DFT results

r2SCAN+U gives RbVBP₂O₉H (No. 14) a 46 component of the elastic stiffness tensor in Voigt notation of 23.7 GPa.
DFT-r2SCAN predicts that AlNi₆Ti (No. 123) has a 11 component of the elastic stiffness tensor in Voigt notation of 291 GPa, a 12 component of the elastic stiffness tensor in Voigt notation of 163 GPa, a 13 component of the elastic stiffness tensor in Voigt notation of 173 GPa, a 33 component of the elastic stiffness tensor in Voigt notation of 281 GPa, a 44 component of the elastic stiffness tensor in Voigt notation of 147 GPa and a 66 component of the elastic stiffness tensor in Voigt notation of 139 GPa.
DFT-r2SCAN predicts that V11Pt (Immm) has a 11 component of the elastic stiffness tensor in Voigt notation of 291 GPa, a 12 component of the elastic stiffness tensor in Voigt notation of 139 GPa, a 13 component of the elastic stiffness tensor in Voigt notation of 198 GPa, a 22 component of the elastic stiffness tensor in Voigt notation of 330 GPa, a 23 component of the elastic stiffness tensor in Voigt notation of 151 GPa and a 33 component of the elastic stiffness tensor in Voigt notation of 277 GPa.
DFT-r2SCAN predicts that GaZr₂P (No. 63) has a 44 component of the elastic stiffness tensor in Voigt notation of 36.8 GPa, a 55 component of the elastic stiffness tensor in Voigt notation of 131 GPa and a 66 component of the elastic stiffness tensor in Voigt notation of 44.9 GPa.
DFT-r2SCAN gives GaSr₂Ge (No. 38) a 44 component of the elastic stiffness tensor in Voigt notation of 26.6 GPa, a 55 component of the elastic stiffness tensor in Voigt notation of 28.8 GPa and a 66 component of the elastic stiffness tensor in Voigt notation of 39.2 GPa.
DFT-r2SCAN predicts that Mo₂Nb₃Ti₂ (No. 12) has a 44 component of the elastic stiffness tensor in Voigt notation of 29.2 GPa, a 55 component of the elastic stiffness tensor in Voigt notation of 46.1 GPa, a 66 component of the elastic stiffness tensor in Voigt notation of 58.9 GPa, a 15 component of the elastic stiffness tensor in Voigt notation of -20.1 GPa, a 25 component of the elastic stiffness tensor in Voigt notation of -9.5 GPa and a 35 component of the elastic stiffness tensor in Voigt notation of 8.8 GPa.
r2SCAN+rVV10 predicts that C₄H₄O₆Pb (No. 19) has a 44 component of the elastic stiffness tensor in Voigt notation of 21.1 GPa, a 55 component of the elastic stiffness tensor in Voigt notation of 19.4 GPa and a 66 component of the elastic stiffness tensor in Voigt notation of 38.3 GPa.
r2SCAN+U gives NaCrF4 (P21/c) a 44 component of the elastic stiffness tensor in Voigt notation of 31.1 GPa, a 55 component of the elastic stiffness tensor in Voigt notation of 20.7 GPa, a 66 component of the elastic stiffness tensor in Voigt notation of 4.1 GPa, a 15 component of the elastic stiffness tensor in Voigt notation of 9.8 GPa, a 25 component of the elastic stiffness tensor in Voigt notation of 11.9 GPa and a 35 component of the elastic stiffness tensor in Voigt notation of -7.2 GPa.
DFT-r2SCAN gives Ag₃Zr₂Sc₃ (No. 71) a 11 component of the elastic stiffness tensor in Voigt notation of 126 GPa, a 12 component of the elastic stiffness tensor in Voigt notation of 67.0 GPa, a 13 component of the elastic stiffness tensor in Voigt notation of 77.1 GPa, a 22 component of the elastic stiffness tensor in Voigt notation of 141 GPa, a 23 component of the elastic stiffness tensor in Voigt notation of 55.8 GPa and a 33 component of the elastic stiffness tensor in Voigt notation of 111 GPa.
DFT-r2SCAN gives Ca3Cu3(AsO4)4 (P21/c) a 11 component of the elastic stiffness tensor in Voigt notation of 108 GPa, a 12 component of the elastic stiffness tensor in Voigt notation of 25.6 GPa, a 13 component of the elastic stiffness tensor in Voigt notation of 46.4 GPa, a 22 component of the elastic stiffness tensor in Voigt notation of 98.6 GPa, a 23 component of the elastic stiffness tensor in Voigt notation of 47.1 GPa and a 33 component of the elastic stiffness tensor in Voigt notation of 157 GPa.
DFT-r2SCAN predicts that Ni₄Mn (No. 87) has a 16 component of the elastic stiffness tensor in Voigt notation of -35.9 GPa.
DFT-r2SCAN predicts that Mo₃V₂ (No. 166) has a 11 component of the elastic stiffness tensor in Voigt notation of 360 GPa, a 12 component of the elastic stiffness tensor in Voigt notation of 170 GPa, a 13 component of the elastic stiffness tensor in Voigt notation of 202 GPa, a 33 component of the elastic stiffness tensor in Voigt notation of 318 GPa, a 44 component of the elastic stiffness tensor in Voigt notation of 117 GPa and a 14 component of the elastic stiffness tensor in Voigt notation of 31.3 GPa.